First-principles data

Crystal & System & Functional & Remark & Result \\
\hline
hydrogen-passivated silicon (111) surface & reaction Ge2H6(g) + H* → GeH3* + GeH4(g) (exchange with a surface group; the molecule's Ge atom gives one of its own H atoms to the leaving group, and takes the surface's) at a surface Si atom, A = 1.15 nm² per surface cell & r2SCAN+rVV10 & - & zero-point energy correction to the adsorption energy before reaction 0.01 eV; ZPE correction to the reaction energy, separated reactants → separated products -0.02 eV \\
wurtzite AlN co-doped with Ca (8.33% of cation sites) and Hf (8.33% of cation sites) & (0001) layer biaxially strained by 0%, one quasi-random Al$_{40}$Ca$_4$Hf$_4$N$_{48}$ structure, one polar domain & r²SCAN & not checked against measurements & piezoelectric coefficient e$_{33}$ 1.67 C/m²; piezoelectric coefficient e$_{31}$ -0.62 C/m²; piezoelectric coefficient e$_{15}$ -0.33 C/m²; clamped-film piezoelectric coefficient e$_{31}$,f -1.29 C/m² \\
wurtzite gallium(III) nitride & N vacancy, charge 0, spin 1/2, about Cs symmetry, nucleus: Ga with 3 N at 1.94 to 2.00 Å, 2.96 Å from the atom with the most spin & r2SCAN on HSE06 geometries & the isotropic part lacks core polarization; in a test radical the isotropic part was over 25% off the all-electron value & ⁶⁹Ga isotropic hyperfine coupling 700 MHz; b(⁶⁹Ga) (axial hf term, A∥ = a + 2b) 28.9 MHz \\
clean Ir(111) & Cl atom (bonded to Ti, and to Ir of the surface; one of 3 alike) of intact adsorbed TiCl4, surface coverage 0.98 nm⁻² & PBEsol ΔSCF on r2SCAN+rVV10 geometries & not checked against measurements & Cl 2p3/2 XPS chemical shift referenced to Cl bonded to Ti in the free TiCl$_4$ molecule after addition of the adsorbate-free surface's work function -2.13 eV \\